First-principles data

crystal	symmetry	theory	volume per atom [Å^3/atom]
AgPb$_2$Zn$_2$GaW$_2$O$_{12}$	Ibca	r²SCAN+U	13.2
LiZnTiWO$_6$	P$\bar{1}$	r²SCAN+rVV10	10.3
Dy2Ni2PbSb	P-4m2	DFT-r2SCAN	21.6
Ga$_3$Mo$_2$Se$_7$	P$\bar{6}$	r²SCAN+rVV10	23.5
Re$_3$ON	P6$_3$mc	DFT-r2SCAN	13.1
La$_2$HPO$_2$	Imm2	r²SCAN+D4	17.4
MgCu2Ge	Cmcm	DFT-r2SCAN	15.2
Li$_4$CoCuN$_2$	P6/mmm	r²SCAN+rVV10	10.8
La$_2$MgSiO$_6$	R$\bar{3}$	DFT-r2SCAN	11.1
CaLa3Te4	Pm-3m	r²SCAN+rVV10	33.4
ZnBe$_3$Se$_4$	I$\bar{4}$2m	r²SCAN+rVV10	18.3
NO$_2$F	Cmcm	r²SCAN+rVV10	13.0
Li$_2$CaSi$_4$S$_4$	P$\bar{3}$m1	HSEsol	20.0
Zr5In3B	P63/mcm	DFT-PBEsol	20.0
Ra4ZrTi2SnO12	P63mc	DFT-HSE06	14.4
CsNi$_2$P$_2$	I4/mmm	DFT-r2SCAN	21.0
Sc$_2$NbB$_4$	Imm2	r²SCAN+rVV10	11.2
MgBeSi$_2$As$_4$	I$\bar{4}$	DFT-r2SCAN	21.2
Ni$_3$Ga$_2$Ge	P6/mmm	DFT-r2SCAN	13.9
Ti$_3$BeB$_4$C	P$\bar{6}$m2	DFT-r2SCAN	8.6
Tl$_2$AlTa$_2$VO$_{10}$	Pna2$_1$	DFT-r2SCAN	15.7
InGaTeO$_6$	P312	DFT-HSE06	11.4
TaRe	Pm$\bar{3}$m	r²SCAN+rVV10	16.1
RaTaNbSe$_4$	Pm	DFT-HSE06	26.3